First-principles data

We ran DD-PBE0 on HSE06 geometries on a V_O-Zr_La pair in A-type La₂O₃ (charge -2, spin 3/2, on the O site with 4 La at a mean 2.39 Å, about C3v symmetry, nucleus: La with 6 O at 2.39 to 2.99 Å, with the most spin, mean of 3 alike) (remark: hardly checked against measurements for such a metal; the orbital term is left out, and may be large; the isotropic part lacks core polarization) and found that its A_iso(¹³⁹La) is 62.6 MHz and its anisotropic HF constant b of ¹³⁹La (defined by A∥ = a + 2b) is 5.74 MHz.